GGA-PBE run on Na2BiSbS3Se [Pmm2, No. 25], periodic 2/2 multilayer finished: volume = 24.2 Å3/atom
MACE-MPA-0 (machine-learned potential) run on Sr2TaSnO6 [P4/mmm, No. 123] finished: elastic stiffness coefficient c44 = 55.36 GPa, Γ-point frequency of the computational cell's topmost phonon branch = 580.4 1/cm, Poisson's ratio νH in the Hill approximation = 0.202, longitudinal sound speed in the polycrystalline material = 5.202 km/s, polycrystalline transverse sound velocity = 3.178 km/s, elastic Debye temperature θD = 434.7 K
RPBE run on L12 NbCo3 finished: volume = 12.3 Å3/atom
MACE-MPA-0+D3(BJ) (machine-learned potential) run on ordered K0.5Na0.5LiTe [Pccm, No. 49], periodic 2/2 multilayer finished: volume = 25.7 Å3/atom
SevenNet-0 (machine-learned potential) run on CoNiAg2Cu4 [P4/mmm, No. 123], periodic 1/1 multilayer (remark: not the ground state) finished: bulk modulus K = 125 GPa
PBE+D3(BJ) run on ordered Zr0.5Ti0.5Br, two-dimensional (2D) nanosheet, bilayer, parallel stacking, Br over Br (remark: doubtful) finished: workfunction = 4.11 eV
MACE-MPA-0 (machine-learned potential) run on PdRuCo8 [P2/m, No. 10], periodic 1/1 multilayer finished: formation energy = 0.10 eV/atom
GGA-PBE run on TiGaAl2As4 [P-4m2, No. 115] finished: ρ_calc = 4.079 g/cm³, mean NN distance = 2.492 Å, unit-cell parameter a = 4.050 Å, c = 11.70 Å, avg. distance from As to its 4 NNs = 2.498 Å
PBE+D3(BJ) run on InTe, sheet, two layers, turned 180°, Te over In finished: CBM depth below vacuum = 4.11 eV
r²SCAN run on ordered ZnS0.75Se0.25 [Cm, No. 8] finished: CBM effective mass = 0.18 mₑ
vdW-DF-C09 run on BiSbSe3, two-dimensional (2D) nanosheet, parallel-stacked bilayer with Se directly above non-interfacial Se (remark: doubtful) finished: ionization potential (IP) = 5.41 eV
GGA-PBEsol run on ordered Mg0.5Cd0.25Zn0.25Se [C2/m, No. 12] finished: formation energy = -0.82 eV/atom
GGA-PBE run on CoPtNi4Cu2 [P3m1, No. 156], periodic 2/2 multilayer (remark: doubtful: differences from other cells or methods may come from unequal k-meshes, smearings or other settings) finished: magnetization M = 0.55 μB/atom
GGA-PBEsol run on AlSb [F-43m] finished: bulk modulus K = 50 GPa [observed: bulk modulus 59 GPa (polycrystal, 298 K)]
GGA-PBEsol run on ordered HgS0.5Se0.5 [P3m1, No. 156] finished: unit-cell parameter a = 4.252 Å, c = 6.963 Å, ρ_calc = 7.803 g/cm³, mean NN distance = 2.579 Å, avg. distance from S to its 4 NNs = 2.568 Å
SCAN run on ordered In0.75Ga0.25Te0.25Se0.25S0.5 [P3m1, No. 156], periodic 1/1 multilayer (remark: doubtful: it includes the strain energy of another functional's geometry) finished: formation energy = -0.60 eV/atom
r2SCAN+D3(BJ) run on Na6BiP [P-6m2, No. 187], periodic 1/1 multilayer finished: directionally averaged hole effective mass (harmonic mean) = 0.202 mₑ
DFT-LDA run on molybdenum disulfide, two-dimensional (2D) nanosheet finished: ionization potential (IP) = 6.16 eV
PET-OMat-S (machine-learned potential) run on PtNiSi2 [Pmn21] finished: formation energy = -0.55 eV/atom
r²SCAN run on TaMoW6 [R-3m, No. 166], periodic 2/2 multilayer finished: average DOS within approximately ±0.4 eV of the Fermi level = 0.389 states/eV per atom
PET-OMat-S (machine-learned potential) run on FeHgSb2 [P-3m1, No. 164] finished: polycrystalline shear modulus in the Voigt-Reuss-Hill approximation = 23.93 GPa, isotropic Young's modulus in the Voigt–Reuss–Hill (VRH) scheme = 60.86 GPa, elastic stiffness coefficient c11 = 82.88 GPa, elastic stiffness coefficient c12 = 26.64 GPa, elastic stiffness coefficient c13 = 24.97 GPa, elastic stiffness coefficient c33 = 80.90 GPa
r2SCAN+D3(BJ) run on ordered SbTa0.5Nb0.5C2 [P3m1, No. 156], periodic 2/2 multilayer finished: ρ_calc = 6.387 g/cm³, mean NN distance = 2.097 Å, unit-cell parameter a = 3.379 Å, c = 29.73 Å, avg. distance from Nb to its 4 NNs = 2.047 Å, avg. distance from Ta to its 4 NNs = 2.048 Å
MACE-MPA-0 (machine-learned potential) run on ordered ZnSn0.5Si0.5O3 [R3, No. 146] finished: formation energy = -1.91 eV/atom
PET-OMAD-S (machine-learned potential) run on tantalum diarsenide [I4/mmm, No. 139] finished: volume = 16.4 Å3/atom